Hf4VRuN4 (No. 8) was studied in MACE-MPA-0 (machine-learned potential), where its minimum optical phonon frequency ω_min at the Γ point (imaginary modes negative) equals 75.84 cm^-1. Within r2SCAN+rVV10, C12O12Ru4S4 (I-43m) is found to have a minimum optical phonon frequency ω_min at the Γ point (imaginary modes negative) of 70.65 cm^-1. Within PET-OMat-S (machine-learned potential), YSc2Pd3 (P4/mmm) is found to have a minimum optical phonon frequency ω_min at the Γ point (imaginary modes negative) of 62.25 cm^-1. PdAuSn6 (No. 148) was studied in PET-OMat-S (machine-learned potential), where its minimum optical phonon frequency ω_min at the Γ point (imaginary modes negative) equals 41.25 cm^-1. Within MACE-MPA-0 (machine-learned potential), Sn2ZnS2Se (No. 36) is found to have a minimum optical phonon frequency ω_min at the Γ point (imaginary modes negative) of 35.95 cm^-1. Within HSE06, CdTaNi2 (No. 123) is found to have a minimum optical phonon frequency ω_min at the Γ point (imaginary modes negative) of 87.01 cm^-1. Within BLYP, CsIO3 (No. 160) (ε_biax = -2.4% in the (0001) plane, all other strains zero) is found to have a minimum optical phonon frequency ω_min at the Γ point (imaginary modes negative) of 69.06 cm^-1. Y2TaNbO8 (No. 3) was studied in MACE-MPA-0+D3(BJ) (machine-learned potential), where its minimum optical phonon frequency ω_min at the Γ point (imaginary modes negative) equals 122.0 cm^-1. In6BSb7 (No. 146) was studied in r2SCAN, where its minimum optical phonon frequency ω_min at the Γ point (imaginary modes negative) equals 47.07 cm^-1. Zn2Al2N2SO (No. 6) was studied in PBEsol, where its minimum optical phonon frequency ω_min at the Γ point (imaginary modes negative) equals 73.24 cm^-1. CdIrF6 (No. 148) was studied in PBEsol, where its minimum optical phonon frequency ω_min at the Γ point (imaginary modes negative) equals 106.0 cm^-1. Within PBEsol, CsRb2ReO4 (No. 121) is found to have a minimum optical phonon frequency ω_min at the Γ point (imaginary modes negative) of 52.76 cm^-1. Within MACE-MPA-0 (machine-learned potential), Ti2TaMo (No. 123) is found to have a minimum optical phonon frequency ω_min at the Γ point (imaginary modes negative) of 91.22 cm^-1. Ni7Cu2 (No. 162) was studied in MEAM (force field), where its minimum optical phonon frequency ω_min at the Γ point (imaginary modes negative) equals 125.8 cm^-1. Fe3As (No. 221) was studied in HSE06, where its minimum optical phonon frequency ω_min at the Γ point (imaginary modes negative) equals 184.9 cm^-1. IrGe (P63mc) was studied in HSE06, where its minimum optical phonon frequency ω_min at the Γ point (imaginary modes negative) equals -31.37 cm^-1. Within PET-OMat-S (machine-learned potential), Cs4Ag2AsSb (No. 38) is found to have a minimum optical phonon frequency ω_min at the Γ point (imaginary modes negative) of 30.07 cm^-1. Within SevenNet-0+D3(BJ) (machine-learned potential), C5H9I4Hg2NO2 (No. 1) is found to have a minimum optical phonon frequency ω_min at the Γ point (imaginary modes negative) of 16.62 cm^-1. Within PBEsol, YSc2BN4 (No. 47) is found to have a minimum optical phonon frequency ω_min at the Γ point (imaginary modes negative) of -591.1 cm^-1. Within MACE-MPA-0 (machine-learned potential), Zr5Sb (No. 65) (remark: doubtful: it relaxed to a cell whose proportions differ from the given one's by over 8%) is found to have a minimum optical phonon frequency ω_min at the Γ point (imaginary modes negative) of 48.54 cm^-1. Within PET-MAD-S 1.6 (machine-learned potential), TiZr2Cu (No. 99) is found to have a minimum optical phonon frequency ω_min at the Γ point (imaginary modes negative) of 116.5 cm^-1. Within PET-OMat-S (machine-learned potential), RhPt3 (No. 221) is found to have a minimum optical phonon frequency ω_min at the Γ point (imaginary modes negative) of 117.5 cm^-1. Within HSE12, La2RhNiB2N2 (No. 115) is found to have a minimum optical phonon frequency ω_min at the Γ point (imaginary modes negative) of 119.2 cm^-1. TiWNi2Al4 (No. 25) was studied in EAM (force field) (remark: doubtful: it relaxed to a cell whose proportions differ from the given one's by over 8%), where its minimum optical phonon frequency ω_min at the Γ point (imaginary modes negative) equals 26.39 cm^-1. BaCdAu2As2 (No. 164) was studied in PET-OMat-S (machine-learned potential), where its minimum optical phonon frequency ω_min at the Γ point (imaginary modes negative) equals 35.15 cm^-1. Within PET-OMAD-S (machine-learned potential), LaYSbP (R3m) is found to have a minimum optical phonon frequency ω_min at the Γ point (imaginary modes negative) of 96.07 cm^-1. C10H2CuF12O4 (P-1) (at 3 GPa) was studied in r2SCAN+D3(BJ), where its minimum optical phonon frequency ω_min at the Γ point (imaginary modes negative) equals 43.50 cm^-1. Within SevenNet-0+D3(BJ) (machine-learned potential), C7H7BrO4 (P-1) is found to have a minimum optical phonon frequency ω_min at the Γ point (imaginary modes negative) of 24.50 cm^-1. Within PBEsol, NbCo3Ti2 (No. 123) is found to have a minimum optical phonon frequency ω_min at the Γ point (imaginary modes negative) of 103.0 cm^-1. LaFeNb2O7Br (No. 123) was studied in PET-OMat-S (machine-learned potential), where its minimum optical phonon frequency ω_min at the Γ point (imaginary modes negative) equals -169.5 cm^-1. Within EAM (force field), Co4NiCu (No. 174) is found to have a minimum optical phonon frequency ω_min at the Γ point (imaginary modes negative) of 130.2 cm^-1. Pd4CuIn5 (P3m1) was studied in PET-OMat-S (machine-learned potential), where its minimum optical phonon frequency ω_min at the Γ point (imaginary modes negative) equals 13.03 cm^-1.